r²SCAN+SOC predicts that HfO₈Sn₃ (space group P422) has an average volume per atom of 11.1 Å^3/atom.

DFT (PBEsol) gives AgMoPd₄ (space group Pmmm) a DOS within ~0.2 eV of EF of 0.602 states/eV per atom.

HSE06 hybrid DFT gives H₆PdRb₂ (space group Fm3̄m) ((001) in-plane biaxial strain of +1%) (remark: doubtful) an electron effective mass m* of 0.68 mₑ.

PBEsol+DMFT predicts that S₄SnTi (space group P2/m) has a maximum long-time d-shell magnetic moment in the paramagnetic phase of 0.043 Bohr magnetons and a highest instantaneous on-site magnetic moment of the d electrons of 1.407 Bohr magnetons.

GFN1-xTB (tight binding) gives Pb₅Se₄Te (space group P6₃/mmc) (remark: without LO-TO splitting) an ω_max(Γ) of 188 cm⁻¹.

DFT-LDA predicts that FeTaNbO6 (space group Cm) (spins parallel) has an average volume per atom of 11.7 Å^3/atom.

HSE06 hybrid DFT gives ScV2B6 (space group P6/mmm) a DOS within ~0.4 eV of EF of 0.217 states/eV per atom, a G_VRH of 263.5 GPa, a VRH-averaged elastic modulus E of 595.5 GPa, a C11 of 684.0 GPa, a C12 of 84.61 GPa and a C13 of 108.3 GPa.

r2SCAN meta-GGA gives Cu5AuAg2In6Sn2 (space group Fmm2) (+2.4% biaxial strain in the (010) plane) a lattice parameter a of 7.393 angstrom, a b lattice parameter of 8.232 angstrom, a cell length c of 20.52 angstrom, a volumetric mass density of 8.812 g/cm^3, an average nearest-neighbour interatomic distance of 2.680 angstrom and a d_min(Ag–first shell) of 2.678 angstrom.

DFT (PBEsol) gives a two-dimensional structure of thallium fluoride an electron affinity (EA) of 2.27 eV.

r2SCAN meta-GGA predicts that AgBrSrTe (space group P4/nmm) has a calculated Eg^dir of 1.677 eV.

DFT-LDA predicts that NaScTe₂ (space group P6₃/mmc) has an average volume per atom of 27.2 Å^3/atom.

SevenNet-0 (machine-learned potential) predicts that Al₄NiPt₂ (space group C2/m) (remark: without LO-TO splitting) has an ω_max(Γ) of 353 cm⁻¹.

LDA+SOC predicts that Co₃CrLa₂P₄ (space group P4̄m2) has a magnetization M of 0.22 μ_B/atom.

DFT (PBEsol) predicts that Au₂CeGa₂ (space group I4/mmm) (remark: doubtful) has a magnetization M of 0.15 μ_B/atom.

PBE0 predicts that BeCuGaSe3 (space group Cc) (-1% biaxial strain in the (001) plane) has a calculated band gap Eg of 2.90 eV.

rev-vdW-DF2 predicts that PbS (space group I4/mmm) has a volumetric mass density of 6.939 g/cm^3, an average nearest-neighbour interatomic distance of 2.693 angstrom, a lattice parameter a of 4.203 angstrom, a cell length c of 12.96 angstrom and an average of the 3 shortest interatomic distances from the Pb site of 2.881 angstrom. Measurements on PbS (cubic, Fm-3m) find a density of 7500 kg/m³ (299 K).